First-principles data

SiH2I2(ads) → SiH2I(ads) + I(ads) on Si-terminated tetragonal MoSi2(112), (CH3)3CN-precovered at 2.4 nm⁻², cell cross-section 1.65 nm^2 by harmonic transition-state theory on rev-vdW-DF2 (remark: this method missed its lab check on clean surfaces' barriers; any barrier to entering the layer is left out) -> log₁₀ of the reaction probability per gas-surface collision at 300 °C, without blocking by the layer -5.1
amorphous SiO2 with 1.4 free OH per nm², etch step (*O)SiF3 + HF(g) + HF(g) → *OH + HF(g) + SiF4(g) (HF breaking the last Si-O back bond, with a second HF as the proton's relay; once the site has reacted with 2 HF), at the Si that starts bonded to F at 1.56, F at 1.57, F at 1.58 and O at 1.59 Å, whose 1.59 Å bond breaks, 1.45 nm² cell by transition-state theory on HSE06-D3(BJ)//r²SCAN+rVV10 with a CCSD(T) cluster correction (remark: r2SCAN+rVV10 missed its lab check on barriers; a higher saddle may lie on the way; one patch of a glass that a learned potential made; one site of one small amorphous model; the surface is metastable, as it has a lower form) -> decadic logarithm of the barrier-crossing rate constant in s⁻¹ from the adsorbed state at 25 °C -9.0, decadic logarithm of the barrier-crossing rate constant in s⁻¹ from the adsorbed state at 250 °C -0.2, decadic logarithm of the barrier-crossing rate constant in s⁻¹ from the adsorbed state at 600 °C 4.4
AlSb (F-43m) with Zn on 6.25% of the Al sites (1.1×10²¹ cm⁻³), periodic array of neutral dopants, at the undoped r2SCAN+rVV10 lattice, no spin-orbit coupling by HSE06 on r²SCAN geometries (remark: not checked against measurements) -> EV − EF (undoped host with the same number of holes in jellium) 0.280 eV
IrSi (Pnma, No. 62), Y diffusing by the vacancy mechanism, Ir-site species + V_Ir pair, cell setting with b < a < c by PBEsol on r²SCAN geometries (remark: not checked against measurements; the host rearranges differently round the pair and the lone vacancy; in the lowest pair an atom of Si has filled the Ir vacancy and left its own site empty) -> solute–vacancy binding enthalpy at 0 K (positive when the pair is bound) 0.70 eV
gaseous Hf(OMe)4(py)⁻, doublet, anion of: tetramethoxo(pyridine)hafnium by ωB97X-D3(BJ) -> ∠(O–Hf–O)_max 122 deg
bixbyite In2O3 (Ia-3), Se on O's site, charge +1, spin 1/2, about C1 symmetry by HSE06 (remark: this charge is never the stable one) -> total spin population on the In atoms 0.04 electrons, total spin population on the O atoms 0.55 electrons, total spin population on the Se atoms 0.41 electrons
a-SnO2, reaction Sn-O + HCl → Sn-Cl + H-O of one molecule with one Sn-O bond, for one representative 2.05 Å Sn–O bond, attacked Sn coordinated by 6 O, leaving O by 3 Sn, at 102° and 130° to the breaking bond by r²SCAN+rVV10 (remark: a learned potential made the glass; the molecule falls apart with no barrier) -> calculated Γ–Γ gap of the periodic cell in the product configuration 1.18 eV
interstitial H near the interface of amorphous SiO2 on β-Ga2O3(010), 3.4 Å into the amorphous SiO2 from interface 1, bonded to 1 O at charge +1, bonded to 1 Si at charge -1 by HSE06 (remark: one site in one model) -> net spin polarization N↑ − N↓ in charge state 0 1 μ_B, atomic charge of H in the intrinsic atomic orbital basis, charge state 0 0.01 e, maximum on-site spin moment from Hirshfeld partitioning, on H, charge state 0 0.90 μ_B
individual Na atom on the (111) surface of Ir by r²SCAN+rVV10 (remark: this method missed its lab check on barriers) -> Ed (hopping, easiest direction) 0.020 eV
Al8SbAs7 (F-43m, No. 216), Al-site P, ordered alloy, 16e site, first shell of 3 As and 1 Sb atoms, mean neighbour distance 2.49 Å by HSE06 -> full width at half maximum of the emission band at 300 K for electron capture at charge +2 0.27 eV
intergranular diffusion of Ar along the Σ5 (210)[001] symmetrical tilt boundary in fcc Rh by RPBE (remark: the same calculation in r2SCAN missed its lab check) -> Ea along [001], with any defect formation energy included 2.03 eV, Ea along [1-20], with any defect formation energy included 2.59 eV
amorphous In-Ga oxide (In:Ga = 2:1), O atom (bonded to 3 In at 1.99 to 2.16 Å), defect-free, quenched sample 5 by HSE06 on r²SCAN geometries (remark: such values missed their lab check; a learned potential made the glass) -> C_Q(¹⁷O) 4.75 MHz
a-InGaZnO (In:Ga:Zn = 10:1:1), O atom (bonded to 2 In and 1 Zn at 2.02 to 2.12 Å), pristine, quenched model 6 by HSE06 on r²SCAN geometries (remark: such values missed their lab check; a learned potential made the glass) -> C_Q(¹⁷O) 2.97 MHz
a perfect crystal of CsCl-type RuAl, pulled normal to (111) at 0 K with the lateral lattice held and no shear, in its smallest cell, which allows no slip, tension positive by r2SCAN -> normal stress σ at a strain of 31.5% 33.3 GPa, normal stress σ at a strain of 33% 33.3 GPa, normal stress σ at a strain of 36% 33.1 GPa, normal stress σ at a strain of 39% 32.9 GPa
a shorted capacitor of polar (Pca21) Hf0.5Zr0.5O2 (111) between Ir(111) electrodes, 6 cation planes thick, ordered alloy, fcc Ir strained to fit the film, abrupt single-domain model, polarization counted from cubic fluorite, with 1/2 O added and 1/2 H added for each outermost cation at its top interface, at the bottom electrode by r²SCAN+rVV10 (remark: this method missed its lab check; includes any change in the interface's bonding) -> electron barrier change ΔΦn upon polarization switching (away from the electrode minus toward it) -0.09 eV, effective electrode screening length (λ_eff) -0.012 angstrom
interstitial Ni in amorphous Zr2Al2O7, total charge +1, EF halfway between the band edges, sample mean over cells with the metal at each cell's lowest-energy site by HSE06 on r²SCAN geometries (remark: not checked against measurements; a learned potential made the glass) -> solution energy relative to a free Ni atom -3.05 eV
monoclinic HfO2 (P21/c), In on Hf's site next to Mg on Hf's site, charge -1 by r2SCAN (remark: such values missed their lab check) -> initial-state chemical shift of the oxygen 1s binding energy, referenced to the perfect lattice, for the atom with the higher value of 2 distinct kinds lying 3.0 Å from the centre of the defect 2.18 eV, initial-state chemical shift of the oxygen 1s binding energy, referenced to the perfect host, for the atom with the 3rd highest value among 3 distinct kinds located 3.1 Å from the centre of the defect -0.62 eV, initial-state O 1s core-level shift (ΔBE) from pristine bulk for one atom in the shell 3.1 Å from the defect center, ranked 2nd of the shell's 3 site classes by decreasing value -0.46 eV, initial-state ΔEB(O 1s), defective minus perfect crystal, for a single atom 3.1 Å from the defect centre (highest signed value of 3 site types there) 0.02 eV, initial-state O 1s core-level binding energy shift relative to the pristine crystal for an atom 3.8 Å from the defect center -0.20 eV, initial-state O 1s core-level binding energy shift relative to the pristine crystal for an atom 3.9 Å from the defect center -0.45 eV
Au/Cu(100) (single adatom, 1.5% biaxial tensile strain) by transition-state theory on r²SCAN+rVV10 (remark: not checked against measurements) -> adatom hop rate per path along the easy diffusion direction at 25 °C 37 s⁻¹, adatom hop rate per path along the easy diffusion direction at 100 °C 5400 s⁻¹, adatom hop rate per path along the easy diffusion direction at 250 °C 1.6e+06 s⁻¹, adatom hop rate per path along the easy diffusion direction at 400 °C 3.6e+07 s⁻¹
oxidation of SiH(SiH3)F-SiH3 (a cluster analogue of silicon) at its Si-Si linkage by H2O2 plus HCl in aqueous media, stepwise oxidation by 1 molar preassociated etchant with 3 added explicit waters by PBE0-D3(BJ)/SMD//B3LYP-D4 (remark: this method missed its lab check) -> complexation free energy at 25 °C (reactant complex minus separated reactants) 11.5 kJ/mol, ΔG of the adduct intermediate with respect to the separate reactants at 25 °C 64.5 kJ/mol, Gibbs energy of the second transition state relative to the separated reactants (2 Si-O bonds form, Si-Si breaks, O-O breaks and H transfer, 25 °C) 89.6 kJ/mol, ΔGPC relative to isolated reactants (T = 25 °C) -485.6 kJ/mol
metal-ferroelectric-metal stack of (111)-oriented Pca2_1 Hf0.5Zr0.5O2 and Pt(111) electrodes at zero bias, 6 cation planes thick, ordered alloy, fcc Pt strained to fit the film, abrupt single-domain model, polarization counted from cubic fluorite, with 1 O removed for each outermost cation at its top interface by LDA on r²SCAN+rVV10 geometries (remark: not checked against measurements; an electrode reconstructed) -> difference in average electron barrier height of the two interfaces (polarization up minus down) -0.28 eV, energy difference between polarization states (up minus down) 0.70 J/m2
a-InGaZnO (In:Ga:Zn = 2:1:3), 36 Zn atoms, pristine, quenched model 7 by r2SCAN (remark: not checked against measurements; a learned potential made the glass) -> standard deviation of per-atom Zn 1s binding-energy shifts in the initial-state approximation 0.33 eV, minimum minus mean Zn 1s binding energy in the initial-state approximation -0.65 eV, highest Zn 1s binding energy shift from the atoms' average in the initial-state approximation 0.86 eV
pre-reactive complex of the abstraction IrCl(CO)3 + SiH3 → Ir(CO)3 + SiH3Cl in the gas phase, in the doublet electronic state by PBE0-D3(BJ)//ωB97X-D3(BJ) (remark: not checked against measurements; strong spin-orbit coupling is left out) -> ΔH_298 with respect to the isolated reactants -151.2 kJ/mol
ZrB2 (P6/mmm, No. 191), Sb diffusing by the vacancy mechanism, substitutional on the Zr site, paired with V_Zr by PBEsol on r²SCAN geometries (remark: not checked against measurements; may not be converged with the cell's size) -> solute–vacancy binding enthalpy at 0 K (positive when the pair is bound) 0.64 eV
TS1 for aqueous Br2 oxidation of the Zn-Se bond in the ZnSe cluster Zn(OH)(H2O)2-SeH, 3 further explicit waters, etchant at 1 mol/L, multistep oxidation; at this point: Se-Br forms by B3LYP-D4/C-PCM -> Zn–Se(leaving group) distance 2.411 angstrom, magnitude of the imaginary vibrational frequency 71 cm⁻¹
S vacancy with added NH near the interface of amorphous SiO2 on single-layer MoS2, within 1L MoS2, 1.5 Å away from interface no. 1 by r²SCAN+rVV10 (remark: one site in one model; shallow levels aren't counted) -> most stable charge state from VBM to CBM of ML MoS2 0.00 e
hexagonal La2O3 (P-3m1), Ge on La's site next to Si on La's site, charge 0 by r2SCAN -> O Bader charge (one atom, 1.4 Å from the defect center) -1.53 e, O Bader charge (one atom, 2.0 Å from the defect center) -1.56 e, ⟨q_Bader⟩ over 2 O atoms at 2.4 Å from the defect centre -1.36 e, ⟨q_Bader⟩ over 2 O atoms at 3.1 Å from the defect centre -1.56 e, ⟨q_Bader⟩ over 2 La atoms at 3.3 Å from the defect centre 2.10 e, ⟨q_Bader⟩ over 2 O atoms at 3.5 Å from the defect centre -1.40 e
CuAu-ordered GaAlAs2 (P-4m2), interstitial Fe, an ordered alloy by HSE06 -> nearest-neighbour Fe–As distance, charge state +2 2.46 angstrom, nearest-neighbour Fe–Ga distance, charge state +1 2.55 angstrom
clean TiN(100) surface, surface Ti atom (bonded to 5 N, and to C of the adsorbate; level with the adsorbate-free surface's top heavy atom; one of 2 alike) beside reacted NiCp2 (split into C5H5Ni (on N) and C5H5 (on Ti)), surface concentration Γ = 0.86 nm⁻² by PBEsol ΔSCF on r²SCAN+rVV10 geometries (remark: its lab check passed, but had no case like this; other products may be lower) -> ΔBE(Ti 2p3/2) vs. the substrate peak 0.17 eV
sinoite (Si2N2O), interstitial S diffusion, path: the lowest for long-range travel along one line, charge 0 by r2SCAN (remark: a rival form or path lies close; not checked against measurements) -> activation volume for migration (positive when the barrier increases with pressure) 10.8 Å3, rate of change of the diffusion barrier with equibiaxial tensile strain in the (001) plane -233 meV/%, dE_m/dε (uniaxial stress ∥ [100], tensile ε > 0) -181 meV/%
GaAs (F-43m, No. 216), lithium interstitial at the Ga-core Lomer edge dislocation, Burgers vector 1/2⟨110⟩, line along ⟨110⟩, glide plane (001), core structure: 5/7 ring, one defect per 16.0 Å of line by r2SCAN (remark: this method missed its lab check in Si; includes the potential of a charged line, which depends on the cell; the crystal between the cell's cores is strongly sheared) -> binding energy to the dislocation (positive = attractive) at a Fermi level 0.24 eV above the VBM 0.68 eV, binding energy to the dislocation (positive = attractive) at a Fermi level 0.37 eV above the VBM 0.68 eV
polar Pca2₁ HfO2 containing In on 6.25% of cation sites together with compensating O-site vacancies on 1.56% of O sites, film orientation (001), biaxial strain 0%, one Hf30In2O63 SQS, switching path: uniform, via Pbcm, oxygen through the cation planes by r²SCAN+rVV10 -> transition-state cell volume normalised by the number of cation sites 32.73 Å3, calculated band gap (at the transition state) 4.0 eV
clean α-Al2O3(0001) slab, intact adsorbed PCl3, surface concentration Γ = 0.73 nm⁻² by r²SCAN on r²SCAN+rVV10 geometries (remark: at best metastable, as a reacted form is lower) -> adsorbate-induced vacuum level shift relative to the adsorbate-free surface -0.41 eV